Computed values

Q: What does ωB97M-V/SMD//B3LYP-D4 give for the aqueous oxidation of the Ge-Ge bond of Ge(OH)3-GeH3 (a cluster model of germanium) by ClO⁻ (3 further explicit waters, etchant at 1 mol/L, one-step oxidation) (remark: this method missed its lab check; only the oxidant's O transfer was searched, and its Cl transfer may be much faster; ωB97M-V's barriers for Ge and SiGe are far above those from measured etch rates)?
A: The effective activation Gibbs energy at 25 °C (maximum rise above the lowest preceding minimum, reactants included) is 80.3 kJ mol⁻¹, the log10 of the pseudo-first-order Eyring rate constant per bond in s⁻¹ at 25 °C and 1 mol/L etchant is -1.3 and the Eyring log(k2/M⁻¹ s⁻¹) per bond at 25 °C and infinite dilution is -1.3.

Q: What does PBEsol on r²SCAN geometries give for Ta at the Zr position (Ta_Zr) in ZrSi2 (zirconium disilicide) [Cmcm, No. 63] (remark: not checked against measurements)?
A: The Ta impurity formation energy, referenced to bulk Ta and bulk Zr is 1.28 eV.

Task: estimate the HSE06 on r²SCAN geometries result for Bi-substituted ZnO (P63mc, Zn-site dopant fraction 6.25%, dopant concentration 2.6×10²¹ cm⁻³) (neutral dopants in a periodic supercell, undoped r2SCAN lattice parameters, without SOC) (remark: this method missed its lab check).
Answer: conductivity effective mass along c (pristine host, rigid-band model, same electron density) 0.538 m_0 and rigid-band optical mass m*_opt perpendicular to c of the undoped crystal at matched electron density 0.557 m_0

Task: estimate the PBEsol ΔSCF on r²SCAN+rVV10 geometries result for a C atom (bonded to 2 H and 2 C; one of 2 alike) of intact adsorbed Ru(EtCp)2 on clean Ge(100)-p(2×2) surface with asymmetric dimers (at a coverage of 0.78/nm²) (remark: not checked against measurements; partly dissociated, with a bond stretched by over 18%).
Answer: core-level C 1s binding-energy shift (relative to C bonded to 2 H and 2 C in gaseous Ru(EtCp)2) -0.45 eV

Q: What does DFT (PBEsol) give for the band of the antisymmetric Ge-H stretch of GeH2 bonded to two Ge (one mode per cell) at the reacting site after the step Ge2H6(g) → Ge2H5* + H* (at the two atoms of one dimer (bare Ge and bare Ge)) on otherwise H-terminated Si(001)-2×1 (cell area 2.4 nm²) (remark: not checked against measurements; the product may have lower forms; rough, from few k-points)?
A: The in-plane IR intensity per cell (x + y) is 61 km/mol.

Q: What does DFT (r2SCAN) give for F-43m SiGe with [Cd_Si] = 1.5×10²¹ cm⁻³ (6.25% of Si sites) (ordered alloy, neutral dopants in a periodic supercell, undoped r2SCAN lattice parameters) (remark: the same calculation in HSE06 missed its lab check)?
A: The SOC correction to m*_opt for the undoped host with rigid bands filled to the same hole density is 3 %.

Q: What does DFT (LDA) give for an anatase TiO2 supercell of 16 formula units with 1 Sb substituting for Ti and 1 N for O (stress-free Pm cell, most stable ordering found, in the frame of the ideal anatase cell with a ≤ b) (remark: not checked against measurements; includes local shifts around the defects)?
A: The mean polar off-centring of titanium along the a axis is 0.000 Å, the mean polar off-centring of titanium along the b axis is 0.001 Å, the average polar displacement of Ti along c is 0.008 Å and the ionic polarization P_ion (nominal charges) is 1.4 μC/cm².

Task: estimate the r²SCAN+rVV10 result for a shorted metal-ferroelectric-metal structure of Pca2_1 Hf0.5Zr0.5O2(001) with Ti-terminated TiN(111) as top and bottom electrodes (8 cation planes thick, ordered alloy, rock-salt TiN strained to fit the film, single domain, polarization counted from cubic fluorite, with Ga in place of all the outermost cations and 1/2 O removed for each outermost cation at its top interface, polarized toward the top interface, planes counted from the interface that the polarization points away from) (remark: not checked against measurements; an interface reacted).
Answer: layer-projected DOS at the Fermi energy, cation layer 7 0.014 per eV per cation and layer-projected DOS at the Fermi energy, cation layer 8 0.095 per eV per cation

Q: What does optB88-vdW//rev-vdW-DF2 give for the reaction NH3* → NH2* + H* on Mo(321) precovered with 2.4 (Cp) per nm² (1.67 nm² cell) (remark: the same calculation in rev-vdW-DF2 missed its lab check on clean surfaces' barriers; the layer has a lower arrangement that the search missed; the clean surface's cell may differ in width)?
A: The difference in gas-referenced transition-state energy between the covered and clean surfaces (covered − clean) is 0.56 eV.

Task: estimate the r²SCAN with half a core hole result for an O atom (neighbours Ga at 1.94 Å (which has 5 O), Ga at 1.95 Å (5 O), In at 2.19 Å (6 O), In at 2.41 Å (5 O)) in amorphous indium gallium oxide with an atomic In:Ga ratio of 1:5 (non-defective cell, melt-quench realization 1, spectrum broadened by 1 eV, photon energies calibrated using the experimental ZnO peak) (remark: not checked against measurements; a learned potential made the glass).
Answer: O K-edge XANES peak height (absolute cross section, peak 1 of 2) 1.22 Mb and absolute height of the 2nd of 2 peaks in the oxygen K-edge absorption spectrum 1.11 Mb

Q: What does LDA on r²SCAN+rVV10 geometries give for a vacuum-separated ZrO2 (001) slab containing 6 cation layers and constructed from the monoclinic structure (space group P21/c) (unpassivated slab, 2×1 in-plane supercell, 1 Ge in place of Zr per 54 Å², dopants in the second cation plane) (remark: not checked against measurements)?
A: The energy to incorporate germanium from rutile-structured GeO2 while expelling monoclinic ZrO2 is 0.479 eV per Ge and the ΔE_vac(doped) − ΔE_vac(undoped) with ΔE_vac taken as dopant-side face minus far face is 0.12 eV.

Q: What does binary-encounter-Bethe (BEB) theory on G0W0 levels//ωB97X-D3(BJ) give for gaseous SiH2Et2 (name: diethylsilane) (remark: not checked against measurements)?
A: The total electron ionization cross section at 12 eV is 0.313 Å², the total electron ionization cross section at 15 eV is 2.04 Å², the total electron ionization cross section at 20 eV is 5.99 Å², the total electron ionization cross section at 30 eV is 11.6 Å², the total electron ionization cross section at 50 eV is 15.7 Å² and the total electron ionization cross section at 70 eV is 16.4 Å².